Compound, Space group, Functional, Result
triclinic Hg2SnBr6, P-1, r²SCAN+rVV10, electron effective mass me* at 15° to [1−10] 0.57 m₀; electron effective mass me* at 16° to [110] 1.2 m₀; electron effective mass at 4° from the normal to the ab plane 9.5 m₀
triclinic C6H5O2N, P-1, r²SCAN+rVV10, mean atoms-in-molecules (AIM) basin volume for C 9.1 Å3; mean atoms-in-molecules (AIM) basin volume for H 4.9 Å3; mean atoms-in-molecules (AIM) basin volume for O 17.4 Å3; mean atoms-in-molecules (AIM) basin volume for N 13.7 Å3
TlBa3RhO6, R-3c, r²SCAN, electron effective mass 0.62 m₀
trigonal MgInAlF6, P312, r²SCAN, electron effective mass 0.91 m₀
tetragonal Cm3Ta2N6, I4/mmm, HSE, calculated band gap 0.00 eV
monoclinic PbCdMn2Br8, P2/m, r²SCAN+U+rVV10, net magnetic moment μ 0.00 μ_B/atom
cubic ScNi4Ag, F-43m, r²SCAN, unscreened plasma energy of the conduction electrons 3.24 eV; lowest plasmon excitation energy 8.70 eV; plasmonic quality factor −ε1/ε2 at 633 nm 0.57; αs (opaque sample) 36 %; visible light transmittance of a 10 nm film 26 %; mean interband ε″ (800–2500 nm) 55
orthorhombic Ni2IrCu, Cmmm, r²SCAN, ρλ product along the least favorable axis 8.17 ×10⁻¹⁶ Ω m²; current spin polarisation P 12 %
monoclinic silicon monotelluride, C2, r²SCAN+rVV10, pressure derivative of the band gap 41.9 meV/GPa; calculated V(dE_g/dV) -0.81 eV; calculated dE_g^dir/d ln V -1.17 eV; B 19.2 GPa
monoclinic Rb2YBiSe4, P2/m, r²SCAN+rVV10, elastic stiffness constant C11 76.4 GPa; elastic stiffness constant C12 20.6 GPa; elastic stiffness constant C13 25.6 GPa; elastic stiffness constant C22 74.6 GPa; elastic stiffness constant C23 24.9 GPa; elastic stiffness constant C33 64.9 GPa
monoclinic ZnAu2F12, C2/c, r²SCAN, principal EFG component Vzz at the Zn site -1.81 ×10²¹ V/m²; electric field gradient asymmetry η at the zinc nucleus 0.12; size of the Zn NMR quadrupolar coupling CQ 5.35 MHz; highest Zn NQR frequency 1.60 MHz
monoclinic C2H12O4S, P21/c, r²SCAN+rVV10, elastic stiffness constant C46 0.3 GPa
orthorhombic AgAu10Ga2, Fmmm, r²SCAN, "Re εr at 633 nm wavelength -15; optical dielectric constant (imaginary part, 633 nm) 13"
monoclinic Ag3GeCl2F6, C2/m, r²SCAN, mean atoms-in-molecules (AIM) basin volume for Ag 18.2 Å3; mean atoms-in-molecules (AIM) basin volume for Ge 5.5 Å3; mean atoms-in-molecules (AIM) basin volume for Cl 24.8 Å3; mean atoms-in-molecules (AIM) basin volume for F 13.6 Å3
orthorhombic cobalt digermanide, Cmce, r²SCAN, mean atoms-in-molecules (AIM) basin volume for Co 11.8 Å3; mean atoms-in-molecules (AIM) basin volume for Ge 15.3 Å3
monoclinic Y2MgPtO6, P21/c, HSE, calculated direct gap Eg^dir 3.96 eV; calculated Eg (with SOC) 3.89 eV; calculated direct band gap with SOC 3.89 eV